- Sc(AsF6)F2 (space group C2/c): r2SCAN+rVV10 net magnetic moment 0.00 μB/atom